Calculated properties

compound	space group	functional	B0 [GPa]
trigonal RbSnInCl6	P312	PBEsol	13
CsRb2Ag3Bi2	R-3m	PBEsol	18
tetragonal Ti2PtNi2	P4/mbm	PBEsol	205
cubic Ti6Al2C	Fm-3m	PBEsol	135
BaSr3In2Ga2O10	P1	MACE-MPA-0 (machine-learned potential)	94
tetragonal HfTi4C5	I4/mmm	PET-MAD-S 1.6 (machine-learned potential)	233
orthorhombic HfRuNiZn	Pmmm	HSE12	183
monoclinic HfTiS2Se2	P2/m	HSE06+D3(BJ)	46